Formula & Symmetry & Functional & Formation energy [eV/atom] \\
\hline
TaNiRuCu & Pmmm, No. 47 & r²SCAN & -0.23 \\
FrMnVF6 & Imma, No. 74 & r²SCAN+U & -3.14 \\
ThMn12 & I-4m2, No. 119 & r²SCAN & 0.01 \\
RbVBr3 & P-3c1 & r²SCAN+U+rVV10 & -1.56 \\
Ca2RhBi2 & C2/m, No. 12 & r²SCAN+rVV10 & -0.73 \\
SrAuSn & P-6m2 & r²SCAN & -0.79 \\
MgNiSb & Pnma, No. 62 & r²SCAN & -0.33 \\
Cr3SeI4Cl3 & P3m1 & r²SCAN+U+rVV10 & -0.86 \\
NiSbO4 & I4_1md, No. 109 & r²SCAN+U & -1.35 \\
C7H13InO2 & P-1 & r²SCAN+rVV10 & -0.29 \\
HoCo3Cu2 & P6/mmm, No. 191 & r²SCAN & -0.12 \\
CrAm2TaO6 & C2/m, No. 12 & r²SCAN+U & -3.05 \\
LiFeSiO4 & Pc & r²SCAN+U & -2.40 \\
SrLa2Si6 & P6/mmm & r²SCAN & -0.57 \\
Y4PSe2 & R-3m & r²SCAN+rVV10 & -1.76 \\
TaMnNiPt & Pmmm, No. 47 & r²SCAN & -0.43 \\
Sr2CrSnO6 & P4/mmm & r²SCAN+U & -2.55 \\
V3Cr2Al & P4/mmm, No. 123 & r²SCAN & -0.08 \\
LaMnAgSi2 & I-4m2 & r²SCAN & -0.54 \\
MnPa6Cl15 & Fmm2, No. 42 & r²SCAN+U+rVV10 & -1.77 \\
C11H9Cl2N3O & P-1, No. 2 & r²SCAN+rVV10 & -0.09 \\
NaCuZrTeSe2 & Cmcm, No. 63 & r²SCAN & -1.12 \\
MgGa2Ge & P4/mmm, No. 123 & r²SCAN & 0.04 \\
Cs2GaNpBr6 & C2/m & r²SCAN+rVV10 & -1.71 \\
LiAcW2O8 & P-1, No. 2 & r²SCAN & -2.75 \\
SrCoGa6 & P4/mmm, No. 123 & r²SCAN & -0.32 \\
FeIrCuZn & I-4m2, No. 119 & r²SCAN & -0.10 \\
CoVSe4 & Pmn21 & r²SCAN+rVV10 & -0.59 \\
Ti3Ru2Pd & P4/mmm, No. 123 & r²SCAN & -0.70 \\
Rb3ScCr2S6 & C2/m, No. 12 & r²SCAN & -1.46 \\
Sr4N2ClF & R-3m, No. 166 & r²SCAN & -1.87 \\
Li2NpTe3 & C2/m, No. 12 & r²SCAN+rVV10 & -1.11 \\